Calculated properties

## the reaction MoOI2* → MoOI* + I* on Mo(111)
harmonic transition-state theory on RPBE//rev-vdW-DF2 results
lg(k_rev/s⁻¹) at 300 °C, site-normalised, unit coverages: 8.5